First-principles data

Task: estimate the SG4 result for ZnTe (space group F-43m) (-1.2% uniaxial strain along [110]).
Answer: E_strained − E_unstrained 0.882 meV per atom and σ_uniaxial (tensile > 0) -0.781 GPa

Task: estimate the SevenNet-0 (machine-learned potential) result for EuGe2-type BaSi2 (-0.75% isotropic strain within the (10-10) plane).
Answer: lowest zone-center optical phonon frequency (negative if imaginary) 61.50 1/cm

Task: estimate the PBEsol result for Sn2TaNbO7 (space group Cm).
Answer: static dielectric constant 40.7

Task: estimate the LAK result for TaWS2Se2 (space group P3m1) (+3% isotropic strain within the (0001) plane).
Answer: DOS within ~0.2 eV of EF 0.430 states/eV per atom